According to r²SCAN ΔSCF on r²SCAN+rVV10 geometries, a surface O atom (bonded to Si, and to Si of the adsorbate; 0.4 Å below the adsorbate-free surface's top heavy atom) beside the adsorbed product of the step O-Si(nPr)(OMe)2* + H2O → O-Si(nPr)(OH)(OMe)* + MeOH (earlier: Si(nPr)(OMe)3 binds at O-H and loses OMe as MeOH) on SiO2(101) (α-cristobalite, single SiOH: 4.9 nm⁻²) (adsorbed at an areal density of 0.61/nm²) (remark: its lab check passed, but had no case like this; the product may have lower forms) has a binding energy Eb of the oxygen 1s level with respect to the vacuum level of the surface without adsorbates (calibrated to one measured line) of 537.78 eV, an O 1s core-level shift with respect to the substrate line of -0.20 eV, an initial-state part of BE(O 1s) − BE(substrate O 1s) of -0.12 eV and a core-hole screening contribution to the O 1s BE shift relative to the substrate signal of -0.08 eV.